Q: What does r2SCAN give for a Zn atom (bonded to 5 O; 3.37 Å from the defect) at an O vacancy (charge 0; the missing O was bonded to 1 In, 1 Ga and 2 Zn; nearest metals Ga at 1.4 Å, Zn at 1.4 Å, In at 2.5 Å, Zn at 2.7 Å and Zn at 3.4 Å) in amorphous In-Ga-Zn oxide (In:Ga:Zn = 1:3:2) (remark: such values missed their lab check; a learned potential made the glass)?
A: The nuclear quadrupole coupling constant C_Q of ⁶⁷Zn is 24.7 MHz and the electric field gradient asymmetry parameter is 0.23.

Task: estimate the HSE06 on r2SCAN geometries result for a Zn atom (bonded to 4 O; to 5 O without the defect; 3.69 Å from the defect) at interstitial H (charge +1; as a hydroxyl; nearest metals In at 2.4 Å, In at 2.6 Å, Ga at 2.9 Å, Ga at 3.0 Å and Zn at 3.2 Å) in a-InGaZnO4 (low density, 5.24 g/cc) (remark: such values missed their lab check; a learned potential made the glass).
Answer: nuclear quadrupole coupling constant C_Q of ⁶⁷Zn 15.5 MHz

Q: What does LAK on r2SCAN geometries give for a Zn atom (bonded to 4 O; 3.07 Å from the defect) at an O vacancy holding one H (charge -1; as H on metal; the missing O was bonded to 3 In and 1 Zn; nearest metals Ga at 1.7 Å, In at 1.7 Å, In at 2.5 Å, In at 2.9 Å and Zn at 3.2 Å) in In-Ga-Zn oxide (amorphous, 4:1:1 metal atomic ratio) (remark: such values missed their lab check; a learned potential made the glass; metals trap two of the electrons, and in HSE06 such forms are almost never as stable as charge +1)?
A: The nuclear quadrupole coupling constant C_Q of ⁶⁷Zn is -13.8 MHz.

Q: What does r2SCAN give for a Zn atom (neighbours O at 1.90, 1.99 and 2.09 Å; H at 1.65 Å; nearest metal Zn at 2.77 Å; 1.65 Å from the defect) at an O vacancy holding one H (charge +1; as H on metal; the missing O was bonded to 1 In, 1 Ga and 2 Zn; nearest metals Zn at 2.0 Å, Zn at 2.0 Å, In at 2.5 Å, Ga at 2.9 Å and Ga at 3.2 Å) in In-Ga-Zn oxide (amorphous, 3:1:2 metal atomic ratio) (remark: such values missed their lab check; a learned potential made the glass)?
A: The nuclear quadrupole coupling constant C_Q of ⁶⁷Zn is 19.6 MHz and the electric field gradient asymmetry parameter is 0.49.